Simulation summary

crystal; case; functional; remark; result
H₂O* → OH* + H* step on ruthenium(101̄5) carrying 2.4 preadsorbed N,N'-dimethylacetamidinate (Me-amd) ligands per nm²; 1.69 nm² cell, Me-amd: N,N'-dimethylacetamidinate; RPBE//rev-vdW-DF2; not checked against measurements; ΔE of reaction with adsorbates at infinite separation -0.40 eV
Ge(111) with one F on each top Ge atom; "etch step (*Ge)GeF3 + HCl(g) → *GeH + GeClF3(g) (HCl breaking the last Ge-Ge back bond; once the site has reacted with 2 F2), lateral cell area of 1.25 nm²"; RPBE//r2SCAN+rVV10; "not checked against measurements; an adsorbed atom starts beneath the surface; other bonds change too"; "reaction energy at infinite separation of both reactants and products 0.04 eV; reaction energy before product desorption, relative to the separated reactants 0.28 eV"
bare Rh(111); "reaction SiMe3* → SiMe2* + Me* (further dissociation; following SiMe3(NMe2) → SiMe3* + NMe2*; the grafted Si is bonded to one Rh of the surface), 0.99 nm² cell"; RPBE//r2SCAN+rVV10; "not checked against measurements; its electronic state is in doubt; r2SCAN+rVV10's magnetism here may be an artefact"; "energy of reaction 0.21 eV; reaction energy for forming the product at the most favourable site found 0.03 eV"
surface step CH₂C* + O* → CHC* + OH* on the (100) face of iridium; -; RPBE//rev-vdW-DF2; not checked against measurements; ΔE of reaction with adsorbates at infinite separation -0.30 eV
amorphous Hf2Si2O5N2; reaction Hf-O + HBr → Hf-Br + H-O of one molecule with one Hf-O bond, at one 2.05 Å bond picked for a low transition state, with the attacked Hf bonded to 4 O and 1 N, and the leaving O to 1 Si and 1 Hf at an angle of 139° to the bond; r2SCAN on r2SCAN+rVV10 geometries; "the same calculation in r2SCAN+rVV10 missed its lab check on reaction energies; a learned potential made the glass; other bonds change too; the search is unsure in glasses with a metal; the molecule splits at another bond first; the attacked bond doesn't fully break"; E(product) − E(empty glass) − E(free molecule) -0.84 eV
H-covered 4H-SiC(000-1) with bilayer steps; reaction H(g) + H* → H2(g) (abstraction by a radical) at a surface Si atom at a step's edge, 2.62 nm² cell; HSE06-D3(BJ)//r2SCAN+rVV10; not checked against measurements; "reaction energy ΔE, separated reactants → adsorbed products (before desorption) -0.70 eV; energy cost of desorbing the gaseous product from the surface 0.09 eV"
TaN(101̄1) surface reaction TaH₃* → TaH₂* + H* (ε phase, N-terminated slab); -; optB88-vdW//rev-vdW-DF2; this method puts whole depositions too far uphill; ΔE of reaction with adsorbates at infinite separation -0.26 eV
reaction HfCpN* + H* → HfN* + CpH* on Hf/N-terminated HfN(100); -; r2SCAN+rVV10//rev-vdW-DF2; this method puts whole depositions too far uphill; ΔE of reaction with adsorbates at infinite separation 1.21 eV
otherwise clean Si0.5Ge0.5(001)-2×1, strained to the lattice of Si (−2.0%); "reaction AlCl2* → AlCl* + Cl* (decomposition of an adsorbed fragment; the group's Cl moves to a surface Si atom that is two bonds from its site, and its Al atom bonds to a surface Si atom that is bonded to its site) at the two atoms of one dimer (Si-AlCl2 and Si-Cl), 2.36 nm² cell"; rev-vdW-DF2//r2SCAN+rVV10; "not checked against measurements; one random arrangement of the alloy; the surface rearranged as it relaxed"; "energy of reaction 0.11 eV; reaction energy for forming the product at the most favourable site found -0.07 eV"
fluorinated (1̄11) facet of m-ZrO₂ carrying 18.0 F per square nanometre; ligand transfer F* + AlH(CH3)2 → H* + AlF(CH3)2, which hands H to a top Zr atom (originally bonded to 5 F and 3 O), lateral cell area of 1.33 nm²; RPBE//r2SCAN+rVV10; "not checked against measurements; the product has a lower form; the starting site has a lower form; the surface is metastable, as it has a lower form"; "reaction energy at infinite separation of both reactants and products 0.23 eV; desorption energy of the gaseous reaction product 0.53 eV"
reaction Ti(CH3)2Cp2* → Ti(CH2)(CH3)Cp2* + H* on Si/Ti-terminated C54-TiSi2(131) (axes a < b < c); -; optB88-vdW//rev-vdW-DF2; "this method puts whole depositions too far uphill; an adsorbate's ring lies on the surface, and has nearly left its metal"; ΔE of reaction with adsorbates at infinite separation 0.08 eV
amorphous GeSe; reaction Ge-Ge + NH3 → Ge-NH2 + H-Ge of one molecule with one Ge-Ge bond, at one 2.47 Å bond picked as typical, with the attacked Ge bonded to 2 Se and 2 Ge, and the leaving Ge to 2 Se and 2 Ge at angles of 91°, 102° and 151° to the bond; r2SCAN on r2SCAN+rVV10 geometries; "the same calculation in r2SCAN+rVV10 missed its lab check on reaction energies; a learned potential made the glass"; E(product) − E(empty glass) − E(free molecule) 2.00 eV